Ta2Si/GaSb (110) contact | r²SCAN with HSE06 band edges (remark: this method failed its lab check) | electron barrier: 0.31 eV | hole barrier: 0.23 eV
SrGeO3/KSb0.25Nb0.75O3, strained to SrTiO3 (001) | a dielectric-dependent hybrid with spin–orbit coupling | hole barrier from the first layer into the second: 0.575 eV | theoretical first layer's gap: 2.206 eV | theoretical second layer's gap: 3.339 eV
N_Ge or N_Si at the interface between Si and the Si0.75Ge0.25(001) substrate, areal density 1.66 × 10¹⁴ cm⁻² | r2SCAN (remark: another sort of site lies lower; the alloy is an ordered stand-in; a nearly equal site gives another shift) | energy relative to the main interface site (as an interstitial, in the interior of Si): -0.30 eV
Si(111)/Er3Si5(0001) heterointerface with Sb atoms occupying Si sites, areal density 1.3 × 10¹⁴ cm⁻² | HSE06 (remark: a coarse k-mesh; a lone dopant may differ; an idealized interface; the same calculation in r2SCAN failed its lab check) | shift of the electron barrier (doped less clean): -0.07 eV
F-43m GaP(110) on F-43m AlAs(110) | r²SCAN+rVV10 with HSE06 band edges | valence offset (film less substrate): 0.03 eV | conduction offset (film less substrate): 0.26 eV
ZrW2/H-terminated diamond (111) contact | r2SCAN | interface energy: 1.89 J/m²
Zn (0001) deposited on Sn-terminated Zr2SnC (0001) | r²SCAN+rVV10 | work of separation: 1.30 J/m² | work of adhesion (at most twice the metal's surface energy): 1.15 J/m² | contact angle: 0 degrees | spacing: 2.90 Å
tetragonal V8N (100) with a cubic Ta (110) overlayer | r²SCAN+rVV10 | work of separation: 5.33 J/m² | shortest distance across: 2.53 Å | contact potential: 0.06 eV
orthorhombic LaGaO3 (001) with a cubic YNiSb (110) overlayer | r²SCAN+rVV10 | work of separation: 1.72 J/m² | shortest distance across: 2.12 Å | interface dipole: 0.04 eV
Fe (110) deposited on CaCO3 (10−14) | r²SCAN+rVV10 with HSE06 band edges | electron barrier: 3.45 eV
cubic Dy2O3 (110) with a cubic LaMg2 (110) overlayer | r²SCAN+rVV10 | shortest distance across: 2.01 Å | interface dipole: 1.81 eV
Tc3Ta on amorphous ZrO2 | r²SCAN with HSE06 band edges (remark: a learned potential made the glass; doubtful) | hole barrier: 3.833 eV
orthorhombic Cu2MgSiS4 (010) with a hexagonal Ta4AlC3 (0001) overlayer | r²SCAN+rVV10 (remark: this method failed a lab check: work of separation) | work of separation: 1.89 J/m²
tetragonal InGaSb2 (001) [zincblende (100)]/orthorhombic Ba2PdF6 (100) heterointerface | r²SCAN+rVV10 with HSE06 band edges | valence offset (film less substrate): 3.05 eV | conduction offset (film less substrate): -0.86 eV
monolayer phosphorene on W(110) | r²SCAN+rVV10 with HSE06 band edges (remark: the sheet didn't stay whole; this method failed a lab check: a barrier's change between two contacts, against spectra) | electron barrier: 0.573 eV | hole barrier: 0.944 eV
hexagonal MoSe2 (0001) with a tetragonal IrO2 (101) overlayer | r²SCAN+rVV10 (remark: this method failed a lab check: work of separation) | work of separation: 0.55 J/m²